Computed values

CrPCl in P3m1, sheet, 2 layers; LDA; maximum atom-resolved spin moment 2.290 Bohr magnetons
BaSr2Ti3O9 in P-3m1, F substituting for O (site 2 of 2), 1 in 18; r²SCAN; calculated largest energy gap near the Fermi level 2.363 eV; calculated E<sub>gap</sub> (HOMO-LUMO) 0.000 eV
Sc<sub>2</sub>AlIn<sub>2</sub>GaN<sub>6</sub> in C2, no. 5; GGA-PBE (remark: doubtful: it includes the strain energy of another functional's geometry); enthalpy of formation -0.62 eV per atom
In<sub>2</sub>GaAsSb<sub>2</sub> in P3m1, no. 156; MACE-MPA-0 (machine-learned potential); modulus of rigidity (Hill average) 20.32 GPa; isotropic Young's modulus in the Voigt–Reuss–Hill (VRH) scheme 53.14 GPa; stiffness matrix element C11 78.93 GPa; stiffness matrix element C12 31.72 GPa; stiffness matrix element C13 26.68 GPa; stiffness matrix element C33 86.26 GPa